vdW-DF2 run on atomic F adsorbed on W(110), with half a layer of O in threefold hollows (2×1), adsorbate loading of 0.88 per nm² finished: closest bonding distance of adsorbate F to surface W = 2.13 Å